## 4H-SiC, complex formed by P replacing C and a C vacancy, 4H polytype, charge +2, spin 1/2, on the quasi-cubic site of C and the quasi-cubic site of C, about C1 symmetry, nucleus: C with 4 Si at 1.87 to 1.90 Å, 4.96 Å from the atom with the most spin, mean of 2 alike
DD-PBE0 on HSE06 geometries results
isotropic ¹³C hyperfine coupling constant: 22.9 MHz
¹³C anisotropic hyperfine parameter b (A∥ = a + 2b): 3.35 MHz
spin density integrated over the atom's Voronoi cell: 0.033 electrons